Simulation summary

| Formula | Symmetry | Case | Theory | Result |
|---|---|---|---|---|
| nickel | Fm-3m | gold as a solute on the (111) face, unreconstructed vicinal (557), A-type steps, 12.0 Å terraces, Au substituting for a surface-layer Ni atom at the step foot, one per 7.3 Å of step length | r2SCAN+rVV10 on rescaled PBEsol geometries | atomic magnetic moment of gold 0.0 μB |
| pentatitanium trisilicide | P63/mcm | gold atom occupying a silicon lattice site (AuSi) | r²SCAN | atomic magnetic moment of gold 0.0 μB; trace of the relaxation volume tensor 5.9 Å3; nearest Au–Ti separation 2.64 angstrom; nearest Au–Si separation 2.99 angstrom |